Computed values

compound, space group, case, functional, remark, result
SiC, F-43m, "interstitial O at the C core of the Lomer edge dislocation, Burgers vector 1/2⟨110⟩, line along ⟨110⟩, glide plane (001), core structure: 5/7 ring, one defect per 12.3 Å of line", HSE06 on r2SCAN geometries, the same calculation in r2SCAN missed its lab check in Si; the crystal between the cell's cores is strongly sheared, binding energy to the dislocation (positive = attractive) at a Fermi level 0.34 eV above the VBM 4.20 eV; binding energy to the dislocation (positive = attractive) at a Fermi level 2.18 eV above the VBM 4.20 eV
Si, Fd-3m, "interstitial Ru at the perfect 60° dislocation, Burgers vector 1/2⟨110⟩, line along ⟨110⟩, glide plane (111), core structure: glide set, with a 5/7 ring and its core atoms paired along the line, one defect per 15.4 Å of line", HSE06 on r2SCAN geometries, the same calculation in r2SCAN missed its lab check, "dislocation binding energy of the defect with charge 0, positive if attractive 0.98 eV"